Simulation summary

atomic H adsorbed on Si-terminated Mo3Si(110) precovered with 6.7 I per nm² (1.35 nm² cell) was studied in rev-vdW-DF2, where its shortest adsorbate-to-substrate H–Mo bond distance equals 1.91 Å.